Calculated properties

## ZrVS4(010) [Pc], thickness t = 18.1 Å
HSE03 results
VBM depth below vacuum: 5.7 eV

## Au4InGa2(10-11) [R-3m], thickness t = 7.3 Å
r2SCAN+SOC results
workfunction: 4.6 eV